| compound | symmetry | theory | result |
|---|---|---|---|
| monoclinic PaCs$_2$F$_7$ | C2/c | r²SCAN | elastic modulus c$_{46}$ -1.7 GPa |
| monoclinic OsNi$_2$Li$_3$O$_6$ | C2/m | r2SCAN+U | elastic modulus c$_{44}$ 48.2 GPa; elastic modulus c$_{55}$ 50.4 GPa; elastic modulus c$_{66}$ 84.0 GPa; elastic modulus c$_{15}$ 16.3 GPa; elastic modulus c$_{25}$ -13.8 GPa; elastic modulus c$_{35}$ 1.0 GPa |
| orthorhombic GaIrRhCa$_2$ | Imm2 | r²SCAN | elastic modulus c$_{44}$ 22.7 GPa; elastic modulus c$_{55}$ 54.0 GPa; elastic modulus c$_{66}$ 39.3 GPa |
| triclinic molybdic anhydride | P$\bar{1}$ | r²SCAN | elastic modulus c$_{24}$ 11.4 GPa; elastic modulus c$_{25}$ 16.0 GPa; elastic modulus c$_{26}$ 13.9 GPa; elastic modulus c$_{34}$ 6.5 GPa; elastic modulus c$_{35}$ 9.3 GPa; elastic modulus c$_{36}$ 20.1 GPa |
| MnIn2TiO6 | R3 | r2SCAN+U | elastic modulus c$_{15}$ 3.3 GPa |
| C14H20CoSi2 | P21 | r2SCAN+rVV10 | elastic modulus c$_{44}$ 4.7 GPa; elastic modulus c$_{55}$ 5.0 GPa; elastic modulus c$_{66}$ 8.8 GPa; elastic modulus c$_{15}$ -1.0 GPa; elastic modulus c$_{25}$ 0.5 GPa; elastic modulus c$_{35}$ 0.5 GPa |
| monoclinic CoAg$_2$F$_6$ | P2$_1$/c | r2SCAN+U | elastic modulus c$_{46}$ 1.9 GPa |
| YPSe2S2 | P-1 | r2SCAN+rVV10 | elastic modulus c$_{44}$ 6.7 GPa; elastic modulus c$_{55}$ 13.3 GPa; elastic modulus c$_{66}$ 16.3 GPa; elastic modulus c$_{14}$ -3.1 GPa; elastic modulus c$_{15}$ -3.5 GPa; elastic modulus c$_{16}$ 7.5 GPa |
| scheelite-type sodium rhenate(VII) | - | r²SCAN | elastic modulus c$_{11}$ 56.7 GPa; elastic modulus c$_{12}$ 13.5 GPa; elastic modulus c$_{13}$ 24.0 GPa; elastic modulus c$_{33}$ 56.6 GPa; elastic modulus c$_{44}$ 15.7 GPa; elastic modulus c$_{66}$ 13.9 GPa |
| monoclinic C$_6$H$_7$IO$_3$ | P2$_1$ | r2SCAN+rVV10 | elastic modulus c$_{46}$ 1.4 GPa |
| monoclinic La$_6$GeSe$_2$S$_3$ | C2/m | r2SCAN+rVV10 | elastic modulus c$_{44}$ 79.8 GPa; elastic modulus c$_{55}$ 33.8 GPa; elastic modulus c$_{66}$ 28.9 GPa; elastic modulus c$_{15}$ 23.8 GPa; elastic modulus c$_{25}$ -12.3 GPa; elastic modulus c$_{35}$ -10.7 GPa |
| triclinic C$_{18}$H$_{14}$Cl$_4$N$_2$O$_6$ | P$\bar{1}$ | r2SCAN+rVV10 | elastic modulus c$_{24}$ 9.0 GPa; elastic modulus c$_{25}$ -8.1 GPa; elastic modulus c$_{26}$ -13.1 GPa; elastic modulus c$_{34}$ 8.8 GPa; elastic modulus c$_{35}$ -10.1 GPa; elastic modulus c$_{36}$ -12.1 GPa |